With r²SCAN+U, we obtain for SrCoTaO5 (space group C2/c) an effective mass of holes at 3° to the bc-plane normal of 2.6 m_e, a m$_h$* (3° from c) of 12 m_e and a hole effective mass along the b axis of 17 m_e.
With r2SCAN meta-GGA, we obtain for Na$_6$(PO$_4$)$_2$·H$_2$O (space group C2/c) a hole effective mass m$_h$* at 8° from [100] of 17 m_e and a hole effective mass along the b axis of 29 m_e.
With r2SCAN meta-GGA, we obtain for SnLa$_2$CaO$_6$ (space group R-3) a hole effective mass m$_h$* in the (001) plane of 1.3 m_e and a hole mass parallel to the c-axis of 2.1 m_e.
With r²SCAN+rVV10, we obtain for (C$_4$H$_{10}$O$_2$N)Cl·H$_2$O (space group P1) an effective mass of holes at an angle of 9° to [11−1] of 7.7 m_e and an effective mass of holes at an angle of 21° to [101] of 37 m_e.
Calculations on Sm(IO$_3$)$_3$·2H$_2$O (space group P-1) with r²SCAN+rVV10 yield an effective mass of holes at 19° to the bc-plane normal of 3.1 m_e and a hole effective mass along the b axis of 9.4 m_e.
Calculations on AuIrS2 (space group P63/mmc) with r2SCAN meta-GGA yield a hole effective mass m$_h$* in the (001) plane of 1.2 m_e and a hole mass parallel to the c-axis of 0.39 m_e.
With r²SCAN+rVV10, we obtain for SbI$_3$Cl$_8$ (space group P-1) an effective mass of holes at an angle of 13° to [1−10] of 1.7 m_e, an effective mass of holes at an angle of 21° to [111] of 4.7 m_e and an effective mass of holes at an angle of 15° to [11−1] of 10 m_e.
With r²SCAN+rVV10, we obtain for Bi$_2$EuCa$_3$O (space group I4mm) a hole effective mass m$_h$* in the (001) plane of 9.1 m_e.
Calculations on Ga$_4$MnO$_8$ (space group C2/m) with r²SCAN+U yield a hole effective mass at 12 degrees from the direction perpendicular to the ab plane of 2.9 m_e, a hole effective mass along the b axis of 6.7 m_e and a hole effective mass m$_h$* at 12° from [100] of 22 m_e.
With r2SCAN meta-GGA, we obtain for IrLi$_6$NaO$_6$ (space group C2/m) a m$_h$* (2° from c) of 8.7 m_e, a hole effective mass along the b axis of 21 m_e and an effective mass of holes at 2° to the bc-plane normal of 41 m_e.
With r2SCAN meta-GGA, we obtain for double perovskite CuSr$_2$TeO$_6$ a hole effective mass m$_h$* in the (001) plane of 2.2 m_e and a hole mass parallel to the c-axis of 1.0 m_e.
Calculations on 4H-ZnSe (space group P6$_3$mc) with r2SCAN meta-GGA yield a hole effective mass m$_h$* in the (001) plane of 0.90 m_e and a hole mass parallel to the c-axis of 1.2 m_e. In the lab, ZnSe (F-43m) shows a hole mass of 0.6 m_e (density-of-states). In the lab, ZnSe (zincblende, F-43m) shows a hole mass of 0.6 m_e (300 K).
With r2SCAN meta-GGA, we obtain for Np$_3$Sr$_2$BaN$_8$ (space group R3m) a hole effective mass m$_h$* in the (001) plane of 28 m_e and a hole mass parallel to the c-axis of 18 m_e.
With r²SCAN+rVV10, we obtain for TiBa$_4$Sb$_4$ (space group P4$_2$/nmc) a hole effective mass m$_h$* in the (001) plane of 0.72 m_e and a hole mass parallel to the c-axis of 1.0 m_e.
Calculations on ZrCs$_2$Br$_4$Cl$_2$ (space group C2/m) with r²SCAN+rVV10 yield a hole effective mass along the b axis of 1.1 m_e, a m$_h$* (2° from c) of 4.0 m_e and an effective mass of holes at 2° to the bc-plane normal of 47 m_e.
Calculations on V$_2$KRbCs$_2$O$_7$ (space group C2/m) with r2SCAN meta-GGA yield a hole effective mass m$_h$* at 4° from [100] of 6.9 m_e and a hole effective mass along the b axis of 13 m_e.
Calculations on PtCaO$_3$ (space group Pnma) with r2SCAN meta-GGA yield a hole effective mass along the b axis of 1.9 m_e, a hole effective mass along the a axis of 2.8 m_e and a hole mass parallel to the c-axis of 3.3 m_e.
Calculations on C$_7$H$_5$NO$_5$Sr (space group P-1) with r²SCAN+rVV10 yield an effective mass of holes at an angle of 4° to [1−11] of 5.3 m_e, a hole mass 27° off the (010) normal of 8.2 m_e and an effective mass of holes at an angle of 25° to [10−1] of 20 m_e.
With r2SCAN meta-GGA, we obtain for VTiLaO$_6$ (space group P3) a hole effective mass m$_h$* in the (001) plane of 2.3 m_e and a hole mass parallel to the c-axis of 2.5 m_e.
Calculations on PuK$_4$O$_5$ (space group P-1) with r2SCAN meta-GGA yield an effective mass of holes at an angle of 2° to [111] of 14 m_e.
Calculations on YOCl (space group R-3m) with r²SCAN+rVV10 yield a hole effective mass m$_h$* in the (001) plane of 3.6 m_e and a hole mass parallel to the c-axis of 1.8 m_e.
With r²SCAN+rVV10, we obtain for Cs$_2$SeCl$_2$F$_4$ (space group I4/mmm) a hole effective mass m$_h$* in the (001) plane of 29 m_e and a hole mass parallel to the c-axis of 0.36 m_e.
Calculations on Ho$_2$TbRb$_3$Se$_6$ (space group C2/m) with r²SCAN+rVV10 yield a hole effective mass along the a axis of 0.51 m_e, a hole effective mass along the b axis of 0.51 m_e and an out-of-plane hole effective mass (⊥ ab) of 3.5 m_e.
Calculations on Sr$_2$B$_5$O$_{10}$H (space group P2$_1$/c) with r2SCAN meta-GGA yield a hole effective mass at 5 degrees from the direction perpendicular to the ab plane of 8.6 m_e, a hole effective mass along the b axis of 12 m_e and a hole effective mass m$_h$* at 5° from [100] of 24 m_e.